DFT results

Ba2SrSi6 (P-3m1), +0.75% biaxial strain in the (10-10) plane by PET-OMAD-S (machine-learned potential) → V/N 24.1 Å^3/atom
LaScSi2O7 (C2) by SCAN → electron effective mass m* 1.95 m0